Formula, Space group, Case, Method, r2SCAN molecular adsorption energy of N2 [eV]
TmRuP, P-62m, (11-21) surface, r²SCAN, -1.03
PbMg(BO3)2, No. 148, (10-14) slab, r²SCAN, -0.26
Ca5Ge3O, I4/mcm, (100) surface, r²SCAN, -0.31
ZrP2, No. 62, (210) slab, r²SCAN, -0.54